When ZrPd2Ge3 [I4/mmm] is calculated with DFT (PBEsol), the DOS near EF (about ±0.4 eV) is 0.380 states/eV per atom.
When trigonal GaCrZrC [#156] is calculated with r2SCAN meta-GGA, the DOS near EF (about ±0.4 eV) is 0.368 states/eV per atom, the DOS spin polarization near EF is 18.91 % and the highest spin magnetic moment among all atomic sites is 2.078 μB.
When orthorhombic W5Ti7 [#65] is calculated with DFT (PBEsol), the DOS near EF (about ±0.4 eV) is 1.381 states/eV per atom.
We ran optPBE-vdW on monoclinic Co5RuMoW [#5] (-1.6% [010] uniaxial strain) and found that its DOS near EF (about ±0.4 eV) is 0.921 states/eV per atom.
We ran SOGGA on Co5Pd2Ni5 [C2/m] and found that its DOS near EF (about ±0.4 eV) is 1.178 states/eV per atom, its DOS spin polarization near EF is -68.12 % and its highest spin magnetic moment among all atomic sites is 1.791 μB.
When triclinic C4N5S3 [#2] (6 GPa) is calculated with rVV10, the DOS near EF (about ±0.4 eV) is 0.142 states/eV per atom.
When cubic Ni7LaO12 [#204] (3 GPa) is calculated with r2SCAN meta-GGA, the DOS near EF (about ±0.4 eV) is 0.265 states/eV per atom, the DOS spin polarization near EF is 14.01 % and the highest spin magnetic moment among all atomic sites is 0.962 μB.
We ran r2SCAN meta-GGA on rhombohedral Zr5O8 [#166] and found that its DOS near EF (about ±0.4 eV) is 0.228 states/eV per atom.
When cubic In3Lu [#221] is calculated with DFT (PBEsol), the DOS near EF (about ±0.4 eV) is 0.434 states/eV per atom, the G_VRH is 30.18 GPa, the Hill Young's modulus EH is 78.04 GPa, the C11 is 98.80 GPa, the C12 is 44.92 GPa and the C44 is 32.55 GPa.
We ran HSE06 hybrid DFT on monoclinic In2Pd3Co [#8] (in the CoCu3In2 lattice) and found that its DOS near EF (about ±0.4 eV) is 0.280 states/eV per atom, its DOS spin polarization near EF is -2.84 % and its highest spin magnetic moment among all atomic sites is 1.905 μB.
We ran HSE06 hybrid DFT on Ta6NbMo5 [Immm] and found that its DOS near EF (about ±0.4 eV) is 0.731 states/eV per atom.
We ran DFT (PBEsol) on orthorhombic In2Co [#70] (+0.75% [001] uniaxial strain) and found that its DOS near EF (about ±0.4 eV) is 0.952 states/eV per atom, its E_strained − E_unstrained is 0.496 meV/atom and its uniaxial tensile stress (negative in compression) is 1.188 GPa.
When Sc4TiMnNi6 [P-3m1] is calculated with DFT (PBEsol), the DOS near EF (about ±0.4 eV) is 0.885 states/eV per atom, the DOS spin polarization near EF is -8.30 % and the highest spin magnetic moment among all atomic sites is 2.619 μB.
When orthorhombic Cd5ZnBa5 [#38] (under biaxial strain of -1% in the (001) plane) is calculated with DFT (PBEsol), the DOS near EF (about ±0.4 eV) is 0.874 states/eV per atom, the E_strained − E_unstrained is 0.944 meV/atom and the direction-averaged in-plane stress σip (positive for tension) is -0.430 GPa.
When monoclinic V3TiO8 [#6] (sheared by +3.6% between the [100] and [010] axes) is calculated with DFT (PBEsol), the DOS near EF (about ±0.4 eV) is 0.360 states/eV per atom, the DOS spin polarization near EF is 73.29 %, the highest spin magnetic moment among all atomic sites is 1.066 μB, the E_strained − E_unstrained is 1.522 meV/atom and the shear stress σs is 0.858 GPa.
When Ba3FeRuO8 [R3m] is calculated with DFT (PBEsol), the DOS near EF (about ±0.4 eV) is 0.509 states/eV per atom, the DOS spin polarization near EF is 19.76 % and the highest spin magnetic moment among all atomic sites is 2.509 μB.